Formula & Symmetry & Case & Functional & Remark & Result \\
\hline
ZnAuHf$_4$C$_2$ & P-6m2, no. 187 & (11-20) face, thickness t = 8.1 Å & DFT-PBEsol & - & average DOS within approximately ±0.2 eV of the Fermi level 0.614 states/eV per atom \\
Hf6Si2P & P-62m & (10-10) surface, 18.6 Å film & DFT-r2SCAN & - & average DOS within approximately ±0.2 eV of the Fermi level 0.501 states/eV per atom \\
Al$_3$ZnBa & I-4m2, no. 119 & (100) face, thickness t = 8.9 Å & r2SCAN+SOC & - & average DOS within approximately ±0.2 eV of the Fermi level 0.483 states/eV per atom \\
Pt$_3$TaMg$_2$ & P4/mmm, no. 123 & - & HISS & - & average DOS within approximately ±0.2 eV of the Fermi level 0.321 states/eV per atom \\
ZnCoIr$_2$ & - & (100) thin film, approximately 9 Å thick, with Ni on the outermost Co sites & optPBE-vdW & - & average DOS within approximately ±0.2 eV of the Fermi level 1.063 states/eV per atom; DOS spin polarization near E$_F$ -12.82 %; largest on-site spin moment 0.725 Bohr magnetons \\
Al$_2$CuAg$_2$ & Imm2, no. 44 & (010) face, thickness t = 5.6 Å & DFT-PBEsol & - & average DOS within approximately ±0.2 eV of the Fermi level 0.461 states/eV per atom \\
NiKCs$_2$F$_6$ & Fm-3m, no. 225 & (110) face, thickness t = 12.5 Å & DFT-r2SCAN & doubtful & average DOS within approximately ±0.2 eV of the Fermi level 0.266 states/eV per atom; DOS spin polarization near E$_F$ -2.89 %; largest on-site spin moment 2.113 Bohr magnetons \\
ZnAgAu$_2$ & R-3m, no. 166 & (11-20) face, thickness t = 13.1 Å & r2SCAN+SOC & - & average DOS within approximately ±0.2 eV of the Fermi level 0.287 states/eV per atom \\
InAuTi$_4$C$_2$ & P-6m2, no. 187 & (11-20) face, thickness t = 7.7 Å & DFT-HSE06 & - & average DOS within approximately ±0.2 eV of the Fermi level 0.466 states/eV per atom \\
SnV$_7$ & I4/mmm, no. 139 & (100) face, thickness t = 4.3 Å & DFT-HSE06 & - & average DOS within approximately ±0.2 eV of the Fermi level 0.621 states/eV per atom \\
Ag3Te & P63/mmc & (11-20) surface, 9.2 Å film & optB86b-vdW & - & average DOS within approximately ±0.2 eV of the Fermi level 0.277 states/eV per atom \\
SnScBa & P4/nmm, no. 129 & - & DFT-r2SCAN & - & average DOS within approximately ±0.2 eV of the Fermi level 1.155 states/eV per atom \\
Ag3SF2 & Immm & (010) surface, 4.9 Å film & DFT-PBEsol & - & average DOS within approximately ±0.2 eV of the Fermi level 0.240 states/eV per atom \\
MoTa$_2$Ti$_6$ & P-3, no. 147 & (11-20) face, thickness t = 15.7 Å & r2SCAN+SOC & - & average DOS within approximately ±0.2 eV of the Fermi level 1.088 states/eV per atom \\
Ag$_2$AuMg$_3$ & - & (101) thin film, thickness ≈ 9 Å, indexed as {310} in the underlying cubic cell, Cd substituted for the outermost Ag & optB88-vdW & - & average DOS within approximately ±0.2 eV of the Fermi level 0.388 states/eV per atom \\
Sn$_4$Cu$_2$Ni & C2/m, no. 12 & (001) face, thickness t = 10.3 Å & DFT (LDA) & - & average DOS within approximately ±0.2 eV of the Fermi level 0.394 states/eV per atom \\
Nb8Pt & - & (110) film, about 14 Å thick, with Ta for the outermost Nb & DFT-HSE06 & - & average DOS within approximately ±0.2 eV of the Fermi level 0.692 states/eV per atom \\
Au$_2$PtY & I4/mmm, no. 139 & (100) face, thickness t = 6.1 Å & DFT-PBEsol & - & average DOS within approximately ±0.2 eV of the Fermi level 0.610 states/eV per atom \\
Y$_3$PTe$_2$ & P-3m1, no. 164 & (10-10) face, thickness t = 7.1 Å & r2SCAN+SOC & - & average DOS within approximately ±0.2 eV of the Fermi level 0.669 states/eV per atom \\
MoO2 & - & (110) film, about 10 Å thick & optB88-vdW & - & average DOS within approximately ±0.2 eV of the Fermi level 0.436 states/eV per atom \\
Ga$_2$InNi$_2$ & P-3m1, no. 164 & (10-10) face, thickness t = 11.0 Å & DFT-r2SCAN & - & average DOS within approximately ±0.2 eV of the Fermi level 0.435 states/eV per atom \\
Al$_2$Ru$_5$Ta$_2$Ti & P4/mmm, no. 123 & - & r2SCAN+rVV10 & - & average DOS within approximately ±0.2 eV of the Fermi level 0.271 states/eV per atom \\
Fe2Co2Al & R-3m & (10-11) surface, 9.9 Å film & DFT-PBEsol & - & average DOS within approximately ±0.2 eV of the Fermi level 0.739 states/eV per atom; DOS spin polarization near E$_F$ -38.55 %; largest on-site spin moment 2.646 Bohr magnetons \\
Nb2VSe4 & C2/m & (010) surface, 3.4 Å film & DFT (LDA) & not the ground state & average DOS within approximately ±0.2 eV of the Fermi level 0.824 states/eV per atom; DOS spin polarization near E$_F$ 45.42 %; largest on-site spin moment 2.385 Bohr magnetons \\